Computed values

[TM] monoclinic Ag4AlGaB2S8 in C2 (remark: doubtful: it includes the strain energy of another functional's geometry): energy relative to the composition-weighted average of Ag2GaBS4 and Ag2AlBS4 in their I-4 forms = -0.116 meV atom⁻¹